Computed values

With HSE06+D3(BJ), we obtain for an S vacancy near the a-HfO$_2$/monolayer-WS$_2$ interface (1.5 Å into the monolayer WS2 from interface 1, at a site bonded to 3 W) (remark: one site in one model; this method missed its lab check) an isotropic HFCC (183W) of the atom with the largest spin population, charge state -1 of -17.6 MHz.

Calculations on a Se vacancy near the interface of amorphous HfO2 on monolayer WSe2 (1.6 Å into the monolayer WSe2 from interface 1, at a site bonded to 3 W) with HSE06+D3(BJ) (remark: one site in one model; this method missed its lab check) yield an isotropic HFCC (183W) of the atom with the largest spin population, charge state -1 of -25.7 MHz.

With HSE06 hybrid DFT, we obtain for W on In's site with added H near the interface of amorphous Al2O3 on bixbyite In2O3(001) (6.6 Å into the bixbyite In2O3 from interface 1) (remark: one site in one model; this method missed its lab check) an isotropic HFCC (183W) of the atom with the largest spin population, charge state +1 of -121.8 MHz.